KAgHgS2 (C2/m, no. 12), biaxial ε∥ = +1.5%, (010) plane by GGA-PBEsol -> mean electron mass 0.16 m_e
n-butane (C4H10), biaxial ε∥ = -1.2%, (001) plane by MGGAC (remark: doubtful) -> mean electron mass 2.21 m_e